Simulation summary

Pt2Pd2Fe (Cm) / DFT (LDA) (remark: doubtful: it includes the strain energy of another functional's geometry) / ΔHf -0.04 eV atom⁻¹
Zn2Cd3S2Te3 (R3m) / hybrid DFT (HSE06) / ΔHf -0.63 eV atom⁻¹